compound  symmetry  system  functional  result
Ga5AlN4P2  P3  neutral vacancy on the N sublattice (VN) (next to 1 Al and 3 Ga), 36-atom supercell, referenced to the pure elements  r²SCAN  ΔE_f 3.3 eV
Zr2PbC  P63/mmc  (11-20) surface, 8.4 Å film  r2SCAN+SOC  electron work function 3.5 eV